Computed values

In2AsO4I (P-1)
functional: HSE
calculated band gap Eg: 3.01 eV

Rb2ZnO2 (Ibam, orthorhombic)
functional: r²SCAN
net magnetization: 0.00 μ_B/atom

In18WN20 (Pmn21, orthorhombic)
functional: r²SCAN
B0: 129 GPa

CsPrTeBr2 (Pnma, orthorhombic)
functional: r²SCAN+rVV10
remark: 4f levels left out
calculated band gap Eg: 2.24 eV

CoIrAl2 (Fm-3m)
functional: r²SCAN
highest magnetic moment on any atom: 0.94 μ_B
magnetization: 0.00 T
Fermi-level spin polarization magnitude: 0.00 %
energy advantage of parallel spin alignment over the best alternative arrangement: -65.1 meV per magnetic atom

GdCu16Cd7InSn7Te24S8 (Cm, monoclinic)
functional: r²SCAN+rVV10
volume per atom: 27.4 Å^3/atom

HfCu (Cmcm, orthorhombic)
functional: r²SCAN
net magnetization: 0.00 μ_B/atom

SrCa2SnTe4 (Fmm2, orthorhombic)
functional: r²SCAN
shear modulus: 22 GPa
E-modulus: 55 GPa

K2Ba9Sn3O4 (Cmmm, orthorhombic)
functional: r²SCAN+rVV10
calculated density: 5.15 g cm⁻³
energy relative to competing phases: 38 meV atom⁻¹
cohesive energy: 4.04 eV atom⁻¹
DOS at EF: 0.04 per eV per atom

Sr2AlHF6 (Pnma, orthorhombic)
functional: r²SCAN+rVV10
calculated density: 3.67 g cm⁻³
energy relative to competing phases: 57 meV atom⁻¹
cohesive energy: 5.11 eV atom⁻¹

Mg4InO4N (I4/m, tetragonal)
functional: HSE
heat of formation: -2.08 eV atom⁻¹

NaNi17CuIn36Sn5 (P1), (010) surface
functional: r²SCAN
r2SCAN molecular adsorption energy of CO2: -0.54 eV